Simulation summary

Q: What does r²SCAN give for NbB on an AlGaSb2(001) substrate?
A: The specific interfacial energy is 1.53 J/m2.

Task: estimate the r2SCAN with hybrid band edges result for an a-Ga0.8Sn0.2O1.6/GaN stack (remark: a learned potential made the glass; this method failed a lab check: barrier for electrons).
Answer: conduction-band offset ΔE_c (Ga0.8Sn0.2O1.6 minus GaN) -0.054 eV